Computed values

PtSTe (P63mc, No. 186) by PBE+D3(BJ) -> V/N 21 A^3/atom
C (R-3m), sheet, 2 layers by LDA (remark: without LO-TO splitting) -> top zone-centre optical mode 1615 cm⁻¹
ordered FeTe0.5Se0.5(11-20) slab (R-3m, No. 166), 3.6 Å film by PBEsol (remark: doubtful) -> D(E) averaged from about 0.2 eV below to about 0.2 eV above EF 0.929 states/eV per atom
Co3Ge2SeS (R3m, No. 160) by PET-OMat-S (machine-learned potential) -> Hill-averaged shear modulus GH 53.40 GPa, isotropic Young's modulus in the Voigt–Reuss–Hill (VRH) scheme 136.0 GPa, max. Γ phonon freq. (computed cell) 435.0 cm⁻¹
MoReSe4 (Pmma, No. 51), two-dimensional crystal, 1 layer by LDA -> D(E) averaged from about 0.2 eV below to about 0.2 eV above EF 0.429 states/eV per atom
RuGeS (Pmn21, No. 31), Mn_Ru, 25% Mn by r2SCAN -> lattice constant a 3.018 Å, unit-cell edge length b 5.282 Å, c lattice constant 6.079 Å, ⟨d⟩ from the doped site to its 6 NNs 2.445 Å, ΔV/V (per-atom volumes) 1.325 %
Ca4AlBi (P4mm, No. 99) by PBE (remark: doubtful) -> D(E) averaged from about 0.4 eV below to about 0.4 eV above EF 0.690 states/eV per atom
MoP (P3m1), neutral P-on-Mo antisite, 36-atom cell, P-rich by PW91 (remark: doubtful: it includes the strain energy of another functional's geometry) -> formation energy 2.3 eV
ordered Cd0.5Zn0.5Se0.75Te0.25(010) slab (Cm, No. 8), 4.2 Å film by r2SCAN -> conduction band minimum below the vacuum level 3.2 eV
HgP4(010) slab (P21/c, No. 14), 13.0 Å film by PBEsol -> surface energy σ 0.6 J m-2
rhombohedral lanthanum aluminate, Sr_La, 1 in 8 by PBEsol -> lattice constant a 5.352 Å, c lattice constant 13.04 Å, ⟨d⟩ from the doped site to its 12 NNs 2.712 Å, ΔV/V (per-atom volumes) -0.039 %
NaLuO2(001) slab (I41/amd, No. 141), 10.1 Å film by WC -> conduction band minimum below the vacuum level 1.4 eV